First-principles data

r2SCAN predicts that MgPt9In2 (space group P4/mmm, no. 123) has a plasma frequency of 4.66 eV, a Fermi-surface rms average of v_F of 4.14 ×10⁵ m/s, a resistivity–mean free path product (ρλ) of 10.5 ×10⁻¹⁶ Ω m², a smallest intraband plasma frequency of 3.86 eV, a maximum plasma frequency of 5.01 eV and a ρ × λ (best axis) of 8.93 ×10⁻¹⁶ Ω m².

r²SCAN+rVV10 gives wurtzite HgS (space group P63mc) a B/G of 4.65, a v_l of 3.24 km/s, a shear sound velocity of 1.32 km/s, an average elastic wave velocity v_m of 1.50 km/s, a T_Debye of 151 K and a theoretical minimum κ_L of 0.38 W m⁻¹ K⁻¹. Experiment gives HgS (cinnabar, P3121) a longitudinal speed of sound of 2.4 km/s and a transverse speed of sound of 1.27 km/s. Experiment gives HgS (phase not stated) a Debye temperature of 152 K (calorimetric, extrapolated to 0 K).

HSE06 predicts that NaAg(NO3)2 (space group C2/c, no. 15) has a theoretical smallest direct band-gap energy E_g,dir of 4.01 eV and a theoretical band gap with SOC of 3.97 eV.

r2SCAN gives Fr2NiH4 (space group P42/mnm) an electric field gradient V_zz at Fr of 9.09 ×10²¹ V/m², a Fr quadrupolar asymmetry parameter η_Q of 0.00, an electric field gradient V_zz at Ni of 0.81 ×10²¹ V/m², a Ni quadrupolar asymmetry parameter η_Q of 0.85, a modulus of the nickel nuclear quadrupole coupling e²Qq/h of 3.19 MHz and a highest-frequency Ni NQR line of 1.77 MHz.